monoclinic K2Li2HfS4 (space group C2/m) (+3.38% shear deformation between [010] and [001]) was studied in hybrid DFT (HSE06) (remark: doubtful), where its average electron effective mass equals 0.54 m₀.
Within MS2, rhombohedral Sc3InAlN5 (space group R3m) (under 6 GPa pressure) is found to have an average electron effective mass of 0.47 m₀.